Simulation summary

With PBE, we obtain for Ni4MnAl3 in Im-3m (remark: not the ground state; doubtful: it includes the strain energy of another functional's geometry) a ΔE_mix vs. Pm-3m NiAl and Pm-3m NiMn of -9.910 meV atom⁻¹.
Calculations on the (100) surface of MnP in Pnma (10.3 Å film) with CHGNet 0.3.0 (machine-learned potential) yield a surface energy γ of 1.2 J m-2.
As measured, ZrO2 (monoclinic, P21/c) has a mean surface energy of 1.9 J/m² (surface enthalpy, derived from calorimetric data). With SevenNet-0 (machine-learned potential), we obtain for a (1 0 0)-oriented surface of polar orthorhombic ZrO2 (10.6 Å film) a surface energy γ of 1.0 J m-2.
With PBE, we obtain for the (010) surface of rammelsbergite (NiAs2) in Pnnm (11.5 Å film) a DOS within ~0.2 eV of EF of 0.487 states/eV per atom.